Computed values

We ran r2SCAN+rVV10 on HfPtS3Te (P3m1) and found that its hole effective mass (harmonic mean over directions) is 1.911 m₀.